Formula & Symmetry & Case & Theory & Remark & Result & experimental value \\
\hline
CuPt-ordered InAs$_{0.5}$Sb$_{0.5}$(11-20) slab & - & t$_{film}$ = 6.7 Å & WC & - & E$_{vac}$ − E$_{CBM}$ 4.39 eV & - \\
SnRbCsBr$_2$I$_4$ & #8 & - & HSEsol & - & theoretical VBM–CBM gap 1.44 eV & - \\
NaOH & - & two-dimensional (2D) nanosheet & LDA & - & theoretical widest DOS gap near the Fermi level E$_F$ 3.852 eV; theoretical E$_{LUMO}$ − E$_{HOMO}$ 3.852 eV & - \\
Cd$_2$Y$_2$RbCsN$_4$ & #16 & - & MACE-MPA-0 (machine-learned potential) & doubtful: the cell and its end members may not have kept one structure & formation energy referenced to the P222 phases of RbYCdN$_2$ and CsYCdN$_2$ 3.208 meV per atom & - \\
NbScSi$_2$(010) slab & #26 & t$_{film}$ = 5.2 Å & LDA & doubtful: it includes the strain energy of another functional's geometry & γ$_{surf}$ 2.38 J m-2 & - \\
AlIr & - & (110) surface slab, with a thickness of about 11 Å & MS2 & - & electronic density of states near the Fermi level (within about 0.2 eV) 0.320 states/eV per atom & - \\
Ga3Al3As3SbP2 & P31m & Si substituting for Ga, 1 in 9 & r2SCAN & doubtful & energy of substitution 1.63 eV & - \\
WMgSr$_2$O$_6$(100) slab & #87 & t$_{film}$ = 5.6 Å & r2SCAN & doubtful: it includes the strain energy of another functional's geometry & γ$_{surf}$ 1.21 J m-2 & - \\
hexagonal diamond Si(10-10) slab & - & hydrogen-terminated film, 10.0 Å thick & BLYP & - & ionization potential (IP) 4.45 eV & - \\
Pb$_3$Si$_2$C$_3$ & #156 & two-dimensional (2D) nanosheet, number of layers: 1 & LDA & doubtful & energy of cleavage 0.48 J m-2 & - \\
AlAg & #187 & - & LDA (VWN) & - & electronic density of states near the Fermi level (within about 0.2 eV) 0.264 states/eV per atom; average v$_F$ 9.808 10⁵ m/s & - \\
Zn$_4$AuY & #191 & Ag replacing Au, x_Ag = 25% & r2SCAN & - & electronic density of states near the Fermi level (within about 0.4 eV) 0.385 states/eV per atom & - \\
hexagonal close-packed Ag(10-10) slab & - & t$_{film}$ = 12.3 Å & revPBE & - & workfunction 4.23 eV & Ag (Fm-3m): work function = 4.64 eV \\
Bi$_2$Sb$_2$S$_3$TeSe$_2$ & #6 & - & MACE-MPA-0+D3(BJ) (machine-learned potential) & - & G$_H$ 16.50 GPa; Hill-averaged Young's modulus 43.04 GPa; highest Γ-point phonon frequency of the simulation cell 273.6 cm-1; formation energy referenced to the R3m phases of Bi$_2$Sb$_2$S$_3$Te$_3$ and Bi$_2$Sb$_2$S$_3$Se$_3$ 4.180 meV per atom; Poisson's ratio (Voigt–Reuss–Hill average) 0.304 & - \\
ordered SnS$_{1.25}$Se$_{0.75}$ & #6 & two-dimensional (2D) nanosheet, number of layers: 1 & HSE06 & doubtful & E$_{vac}$ − E$_{CBM}$ 4.97 eV & - \\
AlKF$_4$(100) slab & #119 & t$_{film}$ = 18.3 Å & LDA & doubtful: it includes the strain energy of another functional's geometry & γ$_{surf}$ 0.23 J m-2 & - \\
Cd$_2$MgSeTe$_2$(11-20) slab & #156 & t$_{film}$ = 9.1 Å & LDA & - & theoretical VBM–CBM gap 1.54 eV & - \\
PdZnMg$_2$(110) slab & #225 & t$_{film}$ = 9.1 Å & PBE & - & electronic density of states near the Fermi level (within about 0.2 eV) 0.502 states/eV per atom & - \\
HgCd$_3$SeTe$_3$(11-20) slab & #160 & t$_{film}$ = 11.3 Å & PBEsol & - & ionization potential (IP) 5.21 eV & - \\
NbTaO$_5$ & #6 & - & HSE06@PBE & - & theoretical widest DOS gap near the Fermi level E$_F$ 3.747 eV; theoretical E$_{LUMO}$ − E$_{HOMO}$ 3.747 eV & - \\
ordered InSe$_{0.5}$S$_{0.5}$ & #160 & two-dimensional (2D) nanosheet, N = 3 layers & r2SCAN+D4 & doubtful & ionization potential (IP) 6.16 eV & - \\
CrPAs & #12 & - & PBE & doubtful: it includes the strain energy of another functional's geometry & ΔE$_f$ -0.26 eV/atom & - \\
ordered GaTe$_{0.25}$Se$_{0.75}$ & #10 & - & PBE+D3(BJ) & - & lattice constant a 6.657 Å; length of lattice vector b 3.863 Å; cell parameter along the c axis 16.18 Å; density ρ 5.136 g/cm3; average distance from each atom to its closest neighbor 2.489 Å; lattice angle β of the conventional cell 90.82 deg & - \\
wurtzite AlAs(11-20) slab & - & t$_{film}$ = 10.0 Å & r2SCAN & - & theoretical VBM–CBM gap 1.90 eV & bulk AlAs (zinc blende, F-43m): band gap = 2.2 eV (300 K) \\
GaAs & #119 & Te replacing As, 1-in-16 doping, with -3% equibiaxial strain parallel to (001) & PBEsol & - & lattice constant a 3.883 Å; cell parameter along the c axis 5.975 Å; average of the 4 shortest interatomic distances from the doping site 2.661 Å; ΔV$_{atom}$/V$_{atom}$ 1.726 % & - \\
Pt$_3$PdGe$_2$Si$_2$ & #6 & - & PBE & - & volume per atom 16.1 Å^3/atom & - \\
ordered Ge$_{0.5}$Si$_{0.5}$O$_2$(100) slab & #113 & t$_{film}$ = 4.3 Å & LDA & - & ionization potential (IP) 9.03 eV & - \\
MgZnO2 & P-6m2 & (11-20) surface, 3.5 Å film & LDA & - & ionization potential (IP) 4.93 eV & - \\
ScGa2Al3N6 & Cm & neutral Sc-on-Ga antisite (site 1 of 2), 36-atom cell, from the pure elements & PET-OMat-S (machine-learned potential) & - & formation energy E$_f$ -2.09 eV & - \\
TiW$_2$HfO$_8$ & #65 & F replacing O (next to 1 Hf and 2 W), on 1 of 16 sublattice sites & r2SCAN & - & energy of substitution -0.25 eV & - \\
CrNaSe$_2$(11-20) slab & #166 & t$_{film}$ = 7.6 Å & HSEsol & - & net magnetic moment μ 0.75 μ_B/atom & - \\
Ti3Sn & Pm-3m & neutral Ti vacancy, 32-atom cell, Sn-rich & PET-OMat-S (machine-learned potential) & - & formation energy E$_f$ 0.97 eV & - \\